DFT results

Crystal  Symmetry  Functional  Remark  Net moment [μB/atom]
V11Ga5  I422  PBE  -  0.0
NaLiS  #198  r²SCANh  -  0.0
Ti₅B₆H₆  #187  PBE  -  0.0
FeThTe₃  #63  r²SCAN  -  0.0
Cr3Be  Pm-3n  PBE  -  0.0
Ba₂TaO₃N  #62  r²SCAN  -  0.0
Cu2NiO3  Cccm  r²SCAN  -  0.0
CsPbSb  #186  r²SCAN+rVV10  -  0.0
RbLuS2  R-3m  PBE  -  0.0
K₂IrBr₂F₄  #12  r²SCAN  the magnetic order is undecided  0.1
Li₂NdTl  #225  r²SCAN  4f moments left out  0.0
MgNiH₄  #63  r²SCAN  -  0.0
Zn₇Ga₁₁Sn₇P₂₅  #1  r²SCAN  -  0.0
cotunnite-type manganese difluoride  #62  r²SCAN+U+rVV10  -  0.0
magnesium acetylide  #136  PBE  -  0.0
Ac2NiVO6  R-3  r²SCAN+U  -  0.3
LiN₂  #194  r²SCAN  -  0.0
ScTaB₄  #47  PBE  -  0.0
TbNiSb₂  #129  r²SCAN  4f moments left out  0.0
Ag₃TaS₄  #217  r²SCAN  -  0.0
Nd2Ru4Si3P  P4mm  r²SCAN  4f moments left out  0.0
Cs₂TeCl₄F₂  #139  r²SCAN+rVV10  -  0.0
Sr₂CuZnO₄  #123  r²SCAN  -  0.0
In₄GaP₅  #4  r²SCAN  -  0.0